Task: estimate the r2SCAN+SOC result for Zn₂PtAg (P4/mmm, tetragonal).
Answer: DOS near EF (about ±0.2 eV) 0.212 states/eV per atom

Task: estimate the DFT-LDA result for CoNiCuSn₂ (P3m1, trigonal) (at the lattice parameters of CoNiCuAl₂).
Answer: DOS near EF (about ±0.2 eV) 0.420 states/eV per atom